{"formula": "Fe8Ag", "sg": "I4/mmm", "xc": "PET-OMat-S (machine-learned potential)", "formation energy [eV/atom]": 0.16}
{"formula": "NiBa3O4", "sg": "#167", "case": "uniaxially strained by +2% along [0001]", "xc": "rigid-ion Morse (force field)", "volume [Å³/atom]": 19.2}
{"formula": "ZrMnY2S6", "sg": "#146", "case": "up-up-down spin configuration", "xc": "LDA+U", "net magnetic moment [μB/atom]": 0.17}
{"formula": "YPb3Te4", "sg": "#65", "xc": "PBEsol", "remark": "without LO-TO splitting", "highest zone-center phonon frequency [cm-1]": 144}